## CsCuGeSe3 (P4cc)
hybrid DFT (HSE06) results
net spin moment: 0.00 μ_B/atom